We ran DFT (PBEsol) on W substituting for Zr in ZrTiN2 in R-3m (1 in 7) and found that its substitution energy E_sub is 3.34 eV.